adsorbate-free Cu (110) facet, surface Cu atom (bonded to 7 Cu, and to N of the adsorbate; 0.1 Å above the adsorbate-free surface's top heavy atom; one of 2 alike) beside the adsorbed product of the step NH3 → NH2* + H* (NH3 dissociates at a bond to H), surface coverage 0.93 nm⁻² by r2SCAN+rVV10 (remark: the product may have lower forms) => shortest bond length Cu-Cu 2.49 Å, longest bond length Cu-Cu 2.57 Å, bond length Cu-N (to the adsorbate) 1.93 Å